Calculated properties

Pb2SSe in P-4m2, #115 by SevenNet-0 (machine-learned potential) => volume 38 Å³/atom